DFT-r2SCAN run on near-interface Zn_Hf in an a-HfO2/a-InGa3Zn2O8 stack, 0.9 Å deep in the a-HfO2 layer measured from interface 2, bonded to 6 O (remark: one site in one model; a metastable level in HSE06; the glass itself may hold the carrier; includes a wider rearrangement of the stack; involves a charge at which the stack's own anions bond to each other; not converged with the cell's size; the same calculation in HSE06 missed its lab check) finished: (+2/+1) charge transition level above the VBM of amorphous InGa3Zn2O8 = 0.09 eV
TASK run on N on O's site near the interface of amorphous Al2O3 on amorphous InGa3Zn2O8, 2.5 Å into the amorphous InGa3Zn2O8 from interface 1, at a site bonded to 2 Ga + 2 Zn (remark: one site in one model; a metastable level in HSE06; the glass itself may hold the carrier; includes a wider rearrangement of the stack; the same calculation in HSE06 missed its lab check) finished: (+1/0) charge transition level above the VBM of amorphous InGa3Zn2O8 = 0.72 eV